{"formula": "VTa3Se10", "sg": "Pm", "xc": "rev-vdW-DF2", "energy of mixing from V2Se5 and Ta2Se5 in the Pmmn structure [meV/atom]": 3.455, "hole mass (harmonic mean over directions) [m_e]": 0.756}